Computed values

formula; symmetry; system; functional; remark; work function Φ [eV]
Fe3Co4 (101) surface; I4/mmm, #139; 8.3 Å thick; r2SCAN meta-GGA; -; 4.0
TiCo2Al3; P4/mmm; (110) surface, 4.0 Å film; HSE06 hybrid DFT; doubtful; 4.4